Computed values

AgHg2InTe4 [I-42m] by DFT-HSE06 → calculated energy gap 0.48 eV
Bi2Ge2Sb2Te5 [R-3m] by DFT-PBE → calculated energy gap 0.00 eV
GeSbAsTe [R3m] by vdW-DF3-opt2 → calculated energy gap 0.00 eV
TiFeH6 [R-3] by DFT-PBE → calculated energy gap 0.11 eV